Q: What does ωB97M-V//ωB97X-D3(BJ) give for gaseous GaCl3(AsH3) (name: (arsine)trichlorogallium)?
A: The Ga(4s) character of the attached electron's orbital after anion fragmentation is 36 %, the Cl(3p) character of the attached electron's orbital after anion fragmentation is 34 %, the Ga(4p) character of the attached electron's orbital after anion fragmentation is 23 %, the fraction of the fragmented anion's excess-electron orbital lying outside the occupied free-atom shells is 6 % and the square root of the mean-square radius of the fragmented anion's excess-electron orbital is 2.0 Å.